Relaxed structures from a DFT study of Nb on Hf's site in a stack of amorphous HfO2 and amorphous SiO2 between TiN(001) electrodes with 1.7 more O per nm²

They can include metastable forms and reference structures, such as a clean host or a free molecule. Learned potentials proposed many of the starting structures, and made any amorphous part.

A periodic cell (Hf34N65NbO122Si24Ti65), relaxed in r2SCAN:
311
Lattice="10.79 0 0 0 10.79 0 -0.2897 2.055 31.5144" pbc="T T T"
N 10.543 1.129 -0.001
N 1.404 3.584 -0.002
N 5.515 4.412 0.03
N 0.546 7.718 0.018
N 8.842 9.407 0.043
N 2.224 10.219 0.041
N 6.364 0.286 0.053
N 3.911 1.938 0.059
N 8.036 2.734 0.113
N 9.679 5.27 0.083
Ti 0.982 5.688 0.146
N 7.166 6.874 0.076
N 4.665 8.545 0.065
Ti 4.292 10.622 0.087
Ti 5.94 2.325 0.175
Ti 3.464 4.01 0.152
Ti 5.096 6.485 0.153
Ti 2.625 8.136 0.151
N 8.453 0.682 2.109
Ti 10.528 1.092 2.088
N 1.79 1.508 2.09
Ti 3.84 1.899 2.141
N 5.957 2.333 2.137
Ti 8.088 2.742 2.126
N 10.106 3.169 2.091
Ti 1.35 3.532 2.14
N 3.455 3.996 2.127
N 7.609 4.819 2.112
Ti 9.645 5.242 2.131
N 0.955 5.66 2.115
Ti 3.031 6.074 2.133
N 5.12 6.492 2.129
Ti 7.224 6.917 2.129
N 9.262 7.327 2.098
Ti 0.496 7.769 2.146
N 2.611 8.159 2.125
N 6.788 8.981 2.1
Ti 8.852 9.406 2.117
N 0.131 9.821 2.082
Ti 2.186 10.266 2.118
N 4.29 10.64 2.129
Ti 6.392 0.257 2.152
Ti 5.576 4.419 2.171
Ti 4.721 8.585 2.162
N 10.516 1.101 4.246
Ti 5.951 2.326 4.228
N 1.371 3.581 4.237
Ti 3.443 3.999 4.232
N 5.534 4.414 4.247
N 9.675 5.246 4.236
Ti 0.97 5.671 4.216
Ti 5.106 6.492 4.223
N 0.547 7.746 4.236
Ti 2.618 8.155 4.238
Ti 6.793 8.989 4.239
N 8.855 9.398 4.229
Ti 8.441 0.683 4.304
Ti 1.799 1.507 4.295
N 3.862 1.924 4.266
N 8.025 2.751 4.255
Ti 10.09 3.162 4.283
Ti 7.613 4.822 4.279
N 3.037 6.079 4.258
N 7.196 6.902 4.251
Ti 9.266 7.32 4.274
N 4.709 8.567 4.253
Ti 0.134 9.823 4.262
N 2.206 10.235 4.268
Ti 4.284 10.647 4.251
N 6.371 11.049 4.253
Ti 1.346 3.593 6.344
N 3.44 4.006 6.333
Ti 5.529 4.42 6.32
Ti 9.671 5.248 6.326
N 5.12 6.492 6.332
Ti 0.551 7.75 6.332
Ti 4.722 8.564 6.337
Ti 8.866 9.389 6.341
N 8.438 0.678 6.385
Ti 10.516 1.087 6.373
N 1.785 1.516 6.39
Ti 3.858 1.933 6.422
N 5.939 2.332 6.351
Ti 8.007 2.761 6.398
N 10.08 3.168 6.395
N 7.601 4.825 6.371
N 0.958 5.671 6.358
Ti 3.056 6.085 6.403
Ti 7.179 6.898 6.394
N 9.27 7.318 6.384
N 2.632 8.159 6.353
N 6.791 8.98 6.397
N 0.137 9.816 6.388
Ti 2.205 10.227 6.427
N 4.289 10.638 6.379
Ti 6.369 11.033 6.356
Ti 8.407 0.641 8.443
Ti 5.914 2.343 8.429
Ti 10.09 3.225 8.445
N 1.336 3.62 8.449
Ti 3.426 4.025 8.379
N 5.504 4.417 8.375
Ti 7.588 4.78 8.45
N 9.679 5.236 8.418
Ti 0.903 5.693 8.448
Ti 5.14 6.503 8.405
Ti 2.639 8.158 8.434
N 4.747 8.577 8.411
N 8.869 9.385 8.419
Ti 4.353 10.574 8.399
Ti 1.727 1.558 8.452
N 3.84 1.921 8.539
N 3.045 6.084 8.531
N 7.208 6.894 8.544
Ti 9.322 7.308 8.469
N 0.555 7.747 8.453
Ti 6.823 9.033 8.537
Ti 0.103 9.756 8.47
N 6.355 11.041 8.485
N 10.513 1.105 8.577
N 7.997 2.74 8.607
N 2.239 10.233 8.725
O 8.54 0.696 10.496
O 5.817 2.469 10.483
O 7.565 4.76 10.504
O 5.17 6.452 10.539
O 9.218 7.102 10.54
O 2.883 8.08 10.454
O 0.135 9.96 10.5
O 1.638 1.933 10.595
O 10.068 3.015 10.648
O 3.117 4.018 10.568
O 0.987 5.786 10.584
O 7.142 8.897 10.605
Hf 3.845 2.097 10.686
Hf 3.235 6.112 10.68
Hf 7.162 6.779 10.724
Hf 7.76 2.755 10.904
Hf 2.119 9.812 11.03
Nb 10.586 1.041 11.094
O 3.948 10.838 11.208
Hf 1.028 3.888 11.411
Hf 10.479 7.012 12.021
Hf 7.936 10.106 12.015
O 1.349 8.188 12.377
O 6.86 1.119 12.462
O 1.307 11.132 12.481
O 10.475 4.996 12.638
O 2.651 5.515 12.629
O 9.524 1.079 12.696
O 3.865 2.144 12.747
O 9.373 8.77 12.749
O 7.996 3.445 12.838
O 7.159 6.651 12.837
O 6.133 9.5 12.939
O 5.127 4.461 13.167
Hf 4.948 11.187 13.172
O 1.421 3.166 13.493
Hf 6.888 4.828 13.811
Hf 2.289 7.175 13.828
O 4.15 7.734 13.89
Hf 3.414 3.932 13.987
Hf 8.065 1.745 14.097
O 10.556 6.952 14.18
Hf 6.129 7.898 14.175
O 3.364 10.388 14.244
Hf 1.855 1.079 14.295
O 8.27 10.417 14.384
Hf -0.092 4.693 14.623
Hf 9.856 8.968 14.748
O 5.979 11.633 14.918
O 9.699 2.908 15.043
O 1.85 5.484 15.038
O 0.24 10.721 14.985
O 3.539 2.101 15.1
O 6.807 3.223 15.174
O 6.094 6.154 15.225
O 1.741 8.379 15.39
O 8.587 5.177 15.484
O 8.027 8.118 15.452
O 4.237 4.264 15.834
O 5.554 9.085 15.777
Hf 3.555 9.208 16.046
O 8.211 1.444 16.239
O 1.292 2.014 16.212
Hf 5.139 2.289 16.264
Hf 7.163 10.31 16.251
Hf 10.274 1.107 16.543
O 3.508 7.066 16.542
O 0.006 5.285 16.737
O 10.341 7.874 16.695
Hf 8.236 3.496 16.779
Hf 1.434 6.804 16.819
Hf 5.029 5.746 16.874
Hf 8.639 6.714 16.89
O 9.219 10.086 16.911
O 3.155 10.856 16.945
O 6.249 3.913 17.517
O 6.104 11.586 17.513
O 9.899 2.768 17.727
O 6.747 6.785 17.696
Hf 2.266 1.566 17.972
O 4.122 2.546 18.106
O 0.529 11.059 18.105
O 1.492 8.449 18.198
O 7.024 9.354 18.152
O 8.701 4.974 18.257
Hf 10.331 9.21 18.397
Hf 0.096 4.289 18.591
O 1.636 5.779 18.63
O 4.172 8.999 18.573
O 4.502 6.23 18.776
O 9.15 7.468 18.982
O 1.518 3.095 19.061
Hf 5.776 7.955 19.073
O 7.546 2.142 19.166
Hf 5.827 3.093 19.316
Hf 7.049 11.007 19.326
Hf 2.544 9.174 19.727
O 9.022 10.348 19.909
O 2.745 11.321 19.868
Hf 2.969 5.736 20.118
Hf 8.442 5.933 20.121
O 5.347 12.021 20.142
O 0.462 9.305 20.381
O 10.184 4.788 20.543
O 7.061 4.331 20.557
O 4.604 4.491 20.635
O 6.336 6.688 20.633
O 6.335 9.4 20.618
O 3.066 7.581 20.721
Si 3.937 11.707 20.891
Si 10.024 10.04 21.177
Si 5.909 5.246 21.286
O 1.751 5.11 21.573
O 4.158 10.261 21.632
O 3.748 2.144 21.924
O -0.203 11.326 21.938
Si 0.314 4.536 21.955
O 8.437 6.232 22.042
Si 5.706 9.829 22.042
O 0.381 2.966 22.293
O 9.299 9.077 22.266
O 6.544 11.142 22.516
O 5.775 5.204 22.877
Si 0.452 1.542 23.011
O 5.657 8.748 23.226
O 10.394 5.191 23.255
O 1.985 11.898 23.342
Si 3.377 1.898 23.513
O 6.582 2.801 23.509
Si 8.95 5.891 23.522
O 0.658 8.489 23.596
Si 9.829 8.659 23.756
Si 6.239 12.048 23.849
O 3.202 9.213 24.026
Si 6.429 4.318 24.087
O 4.635 11.861 24.127
O 7.898 4.955 24.343
O 9.148 7.301 24.282
O 3.208 3.201 24.446
O 10.501 12.211 24.438
Si 4.629 8.577 24.468
Si 1.77 8.897 24.708
O 4.349 7.016 24.785
O 9.549 9.817 24.84
O 7.099 11.483 25.051
O 5.424 4.27 25.361
Si -0.215 10.923 25.448
O 1.25 10.218 25.462
O 1.97 7.664 25.743
Si 3.87 3.925 25.761
O 5.149 9.206 25.866
Si 3.306 6.797 26.034
O 2.987 5.243 26.057
Si 7.164 11.585 26.676
O 10.254 11.359 26.935
O 7.873 2.214 26.966
O 3.765 3.13 27.15
O 7.873 10.211 27.155
O 5.63 11.734 27.189
O 4.01 7.381 27.382
Si 4.921 8.735 27.431
O 8.205 4.813 27.596
O 8.668 7.501 27.62
O 1.699 12.453 27.634
O 10.179 3.019 27.833
Si 8.578 3.271 27.984
Si 0.119 12.373 28.026
Si 7.907 8.886 28.118
O 6.317 8.477 28.157
O 4.161 9.901 28.282
Si 2.83 2.56 28.365
Si 8.525 6.126 28.535
Si 4.996 11.283 28.611
O 3.924 12.401 29.205
O 2.089 3.527 29.401
O 8.082 2.915 29.475
O 9.787 5.642 29.451
O 8.663 9.292 29.48
O -0.091 11.804 29.498
O 7.326 6.501 29.563
O 6.228 11.06 29.587
Ti 8.13 2.765 31.295
Ti 1.598 3.576 31.269
Ti 9.873 5.265 31.276
Ti 8.937 9.351 31.293
Ti -0.151 11.849 31.344
Ti 7.273 6.845 31.372
Ti 6.484 11.059 31.449
N 2.749 8.13 31.499

A periodic cell (Hf34N65NbO122Si24Ti65, net moment 0.9 μB), relaxed in r2SCAN:
311
Lattice="10.79 0 0 0 10.79 0 -0.2897 2.055 31.5144" pbc="T T T"
N 10.546 1.14 0.001
N 1.406 3.594 0
N 5.516 4.422 0.031
N 0.547 7.728 0.021
N 8.843 9.417 0.046
N 2.225 10.229 0.045
N 6.365 0.297 0.056
N 3.912 1.949 0.062
N 8.037 2.745 0.115
N 9.681 5.281 0.086
Ti 0.983 5.699 0.149
N 7.167 6.885 0.08
N 4.666 8.555 0.069
Ti 4.294 10.633 0.09
Ti 5.942 2.335 0.177
Ti 3.466 4.021 0.154
Ti 5.097 6.496 0.155
Ti 2.626 8.146 0.154
N 8.454 0.692 2.111
Ti 10.528 1.102 2.089
N 1.792 1.519 2.092
Ti 3.84 1.91 2.143
N 5.958 2.344 2.139
Ti 8.089 2.753 2.128
N 10.108 3.18 2.094
Ti 1.351 3.543 2.141
N 3.456 4.007 2.13
N 7.611 4.83 2.115
Ti 9.646 5.253 2.134
N 0.957 5.671 2.118
Ti 3.033 6.085 2.136
N 5.122 6.503 2.132
Ti 7.225 6.927 2.132
N 9.264 7.338 2.102
Ti 0.498 7.779 2.148
N 2.613 8.169 2.128
N 6.789 8.991 2.104
Ti 8.854 9.416 2.121
N 0.132 9.831 2.085
Ti 2.187 10.277 2.123
N 4.291 10.65 2.131
Ti 6.393 0.268 2.155
Ti 5.577 4.43 2.173
Ti 4.723 8.594 2.164
N 10.516 1.111 4.244
Ti 5.952 2.337 4.232
N 1.373 3.592 4.238
Ti 3.444 4.011 4.234
N 9.677 5.257 4.239
Ti 0.971 5.681 4.219
Ti 5.108 6.503 4.227
N 0.548 7.756 4.24
Ti 2.619 8.164 4.243
Ti 6.795 8.999 4.243
N 8.857 9.409 4.232
Ti 8.442 0.695 4.305
Ti 1.799 1.518 4.301
N 3.863 1.934 4.266
N 8.027 2.762 4.256
Ti 10.092 3.173 4.285
N 5.535 4.424 4.25
Ti 7.614 4.833 4.281
N 3.038 6.089 4.261
N 7.198 6.913 4.255
Ti 9.268 7.331 4.278
N 4.711 8.578 4.256
Ti 0.135 9.832 4.263
N 2.207 10.245 4.269
Ti 4.287 10.656 4.253
N 6.372 11.06 4.256
Ti 1.348 3.603 6.346
N 3.441 4.017 6.337
Ti 5.53 4.431 6.325
Ti 9.673 5.261 6.329
N 5.121 6.503 6.338
Ti 0.552 7.76 6.337
Ti 4.725 8.573 6.341
Ti 8.868 9.399 6.343
N 8.438 0.689 6.386
Ti 10.517 1.098 6.373
N 1.786 1.525 6.389
Ti 3.861 1.945 6.421
N 5.941 2.343 6.352
Ti 8.006 2.772 6.399
N 10.081 3.179 6.394
N 7.601 4.837 6.375
N 0.959 5.682 6.362
Ti 3.057 6.095 6.408
Ti 7.181 6.909 6.399
N 9.271 7.329 6.39
N 2.634 8.169 6.357
N 6.793 8.99 6.401
N 0.139 9.826 6.392
Ti 2.207 10.236 6.419
N 4.29 10.648 6.381
Ti 6.371 11.042 6.357
Ti 8.413 0.654 8.446
Ti 1.732 1.566 8.445
Ti 5.917 2.352 8.427
Ti 10.089 3.233 8.443
Ti 3.424 4.034 8.383
N 5.504 4.427 8.378
N 9.679 5.246 8.419
Ti 5.139 6.513 8.412
Ti 2.639 8.169 8.439
N 4.749 8.588 8.415
N 8.875 9.398 8.424
Ti 4.353 10.583 8.399
N 3.841 1.929 8.542
N 1.335 3.629 8.45
Ti 7.589 4.792 8.454
Ti 0.905 5.699 8.456
N 3.045 6.092 8.537
Ti 9.326 7.319 8.477
N 0.556 7.758 8.457
Ti 6.824 9.046 8.546
Ti 0.105 9.774 8.478
N 6.356 11.052 8.484
N 10.512 1.115 8.561
N 7.998 2.753 8.608
N 7.208 6.906 8.551
N 2.244 10.24 8.713
O 8.528 0.719 10.5
O 5.818 2.48 10.482
O 7.562 4.773 10.507
O 5.167 6.462 10.544
O 9.22 7.108 10.548
O 2.874 8.089 10.456
O 0.17 9.971 10.509
O 1.654 1.899 10.571
O 10.069 3.046 10.637
O 3.107 4.019 10.577
O 0.988 5.782 10.596
O 7.145 8.91 10.608
Hf 3.848 2.1 10.692
Hf 3.229 6.118 10.691
Hf 7.161 6.793 10.732
Hf 7.755 2.769 10.911
Nb 10.573 1.064 11.113
Hf 2.123 9.824 11.059
O 3.959 10.846 11.217
Hf 1.02 3.868 11.423
Hf 10.486 7.016 12.029
Hf 7.937 10.123 12.027
O 1.357 8.193 12.39
O 6.852 1.132 12.473
O 1.324 11.139 12.511
O 10.483 4.999 12.649
O 2.67 5.53 12.644
O 9.501 1.059 12.712
O 3.876 2.157 12.748
O 8.001 3.452 12.844
O 7.163 6.663 12.843
O 9.376 8.781 12.754
O 6.136 9.511 12.946
O 5.138 4.467 13.17
Hf 4.948 11.197 13.185
O 1.431 3.175 13.503
Hf 6.895 4.839 13.818
Hf 2.3 7.184 13.844
O 4.158 7.746 13.899
Hf 3.424 3.938 13.989
Hf 8.06 1.751 14.109
O 10.554 6.96 14.186
Hf 6.135 7.911 14.186
Hf 1.858 1.08 14.316
O 3.37 10.393 14.261
O 8.264 10.42 14.4
Hf -0.089 4.702 14.633
Hf 9.854 8.976 14.753
O 5.984 11.642 14.931
O 0.237 10.728 15.004
O 3.546 2.107 15.103
O 9.7 2.916 15.051
O 1.847 5.496 15.051
O 6.808 3.234 15.181
O 6.095 6.163 15.231
O 1.746 8.389 15.404
O 8.588 5.187 15.491
O 8.03 8.123 15.463
O 4.24 4.271 15.839
O 5.557 9.093 15.79
Hf 3.56 9.216 16.068
O 1.29 2.028 16.228
O 8.211 1.456 16.25
Hf 5.14 2.298 16.275
Hf 7.163 10.32 16.267
O 3.51 7.069 16.548
Hf 10.273 1.116 16.558
O 0 5.301 16.75
O 10.343 7.889 16.702
Hf 8.239 3.508 16.784
Hf 1.435 6.814 16.829
Hf 5.032 5.752 16.88
Hf 8.645 6.722 16.901
O 9.213 10.1 16.934
O 3.154 10.872 16.951
O 6.253 3.918 17.525
O 6.105 11.596 17.528
O 9.898 2.78 17.738
O 6.749 6.792 17.704
Hf 2.265 1.578 17.985
O 4.122 2.556 18.115
O 0.53 11.069 18.119
O 1.493 8.458 18.208
O 7.02 9.36 18.165
O 8.7 4.982 18.267
Hf 10.331 9.22 18.408
Hf 0.096 4.3 18.602
O 1.636 5.788 18.639
O 4.168 9.007 18.568
O 4.503 6.235 18.782
O 9.154 7.474 18.99
O 1.519 3.108 19.075
Hf 5.772 7.96 19.079
O 7.549 2.145 19.188
Hf 5.831 3.097 19.326
Hf 7.049 11.012 19.341
Hf 2.545 9.183 19.735
O 9.022 10.35 19.921
O 2.744 11.329 19.877
Hf 2.97 5.742 20.125
Hf 8.44 5.941 20.13
O 5.345 12.027 20.152
O 0.465 9.312 20.393
O 7.061 4.338 20.565
O 4.604 4.497 20.642
O 10.182 4.795 20.553
O 6.335 6.695 20.639
O 6.329 9.404 20.626
O 3.077 7.59 20.725
Si 3.936 11.715 20.901
Si 10.026 10.046 21.188
Si 5.908 5.253 21.293
O 1.748 5.127 21.582
O 4.154 10.268 21.641
O 3.746 2.151 21.934
O 10.585 11.337 21.944
Si 0.315 4.545 21.964
O 8.436 6.24 22.05
Si 5.702 9.834 22.05
O 0.392 2.976 22.303
O 9.301 9.084 22.276
O 6.542 11.147 22.522
O 5.774 5.212 22.884
Si 0.453 1.55 23.018
O 5.654 8.753 23.234
O 10.391 5.195 23.264
O 1.985 11.901 23.351
Si 3.375 1.903 23.522
O 6.579 2.808 23.514
Si 8.948 5.897 23.53
O 0.657 8.493 23.608
Si 9.829 8.664 23.767
Si 6.237 12.055 23.855
O 3.201 9.219 24.035
Si 6.427 4.325 24.093
O 4.634 11.867 24.135
O 9.146 7.306 24.292
O 7.896 4.96 24.35
O 10.5 12.217 24.445
O 3.204 3.206 24.455
Si 4.627 8.582 24.476
Si 1.769 8.903 24.718
O 4.348 7.022 24.794
O 9.548 9.822 24.849
O 7.1 11.492 25.055
O 5.422 4.276 25.366
O 1.248 10.225 25.471
Si -0.216 10.93 25.455
Si 3.869 3.932 25.767
O 1.97 7.672 25.756
O 5.149 9.212 25.873
Si 3.306 6.803 26.044
O 2.985 5.249 26.065
Si 7.164 11.594 26.68
O 10.253 11.368 26.941
O 7.872 2.223 26.97
O 3.767 3.137 27.156
O 7.873 10.22 27.16
O 5.629 11.741 27.194
O 4.011 7.387 27.391
Si 4.922 8.742 27.438
O 8.206 4.823 27.599
O 8.669 7.511 27.622
O 1.699 12.461 27.637
O 10.179 3.028 27.835
Si 8.578 3.281 27.987
Si 0.119 12.383 28.03
Si 7.908 8.896 28.122
O 6.319 8.486 28.164
O 4.161 9.908 28.288
Si 2.83 2.567 28.369
Si 8.527 6.136 28.537
Si 4.997 11.291 28.616
O 3.924 12.408 29.209
O 2.09 3.536 29.404
O 8.083 2.925 29.479
O 9.789 5.653 29.453
O 8.665 9.301 29.484
O -0.09 11.815 29.502
O 7.328 6.511 29.566
O 6.229 11.07 29.591
Ti 8.132 2.776 31.298
Ti 1.598 3.586 31.271
Ti 9.874 5.277 31.279
Ti 8.939 9.361 31.296
Ti -0.15 11.859 31.348
Ti 7.273 6.854 31.374
N 2.75 8.14 31.502
Ti 6.487 11.071 31.451
